{"formula": "β-SiC", "case": "Mn(Si), 3C polytype, charge 0, spin 3/2, about Cs symmetry, nucleus: Si with 4 C at 1.88 to 1.89 Å, 3.09 Å from the atom with the most spin, mean of 2 alike, the higher in isotropic coupling's size of 2 such", "xc": "HSE06", "remark": "the isotropic part lacks core polarization", "Si-29 contact hyperfine constant [MHz]": -11.9, "A_dip(²⁹Si) (A∥ = A_iso + 2A_dip) [MHz]": -0.82}
{"formula": "zinc-blende Si0.5Ge0.5", "sg": "F-43m", "case": "nearest-neighbor P(Si)–P(Ge) pair, an ordered alloy, charge +1, spin 1/2, about C3v symmetry, nucleus: Si with 4 Ge at 2.39 to 2.40 Å, 3.87 Å from the atom with the most spin, mean of 3 alike", "xc": "HSE06", "remark": "rough, as it's sensitive to the k-mesh; the isotropic part lacks core polarization", "Si-29 contact hyperfine constant [MHz]": -20.6, "A_dip(²⁹Si) (A∥ = A_iso + 2A_dip) [MHz]": -1.68}
{"formula": "Si-I", "case": "nearest-neighbor Cr(i)–Zn(Si) pair, charge -1, spin 5/2, about C3v symmetry, nucleus: Si with 4 Si at 2.32 to 2.36 Å, 4.83 Å from the atom with the most spin, mean of 3 alike", "xc": "r2SCAN on HSE06 geometries", "remark": "the isotropic part lacks core polarization", "Si-29 contact hyperfine constant [MHz]": -9.59, "A_dip(²⁹Si) (A∥ = A_iso + 2A_dip) [MHz]": -0.47}
{"formula": "α-quartz SiO2", "sg": "P3221", "case": "Hf on Si's site next to P on Si's site, charge 0, spin 1/2, about C1 symmetry, nucleus: Si with 4 O at 1.61 to 1.62 Å, 3.04 Å from the atom with the most spin", "xc": "r2SCAN on HSE06 geometries", "remark": "this charge is never the stable one; the isotropic part lacks core polarization", "Si-29 contact hyperfine constant [MHz]": -36.3, "A_dip(²⁹Si) (A∥ = A_iso + 2A_dip) [MHz]": -3.21}